First-principles data

According to HSE06, the (100) YHf₂Zr₃N₆ surface (#12) (13.7-Å-thick slab) (remark: doubtful: it includes the strain energy of another functional's geometry) has a surface energy γ of 1.6 J m-2.

At the PET-MAD-S 1.6 (machine-learned potential) level, the (100) surface of Ti6RhCu (I4/mmm) (10.6 Å film) shows a surface energy γ of 2.1 J m-2.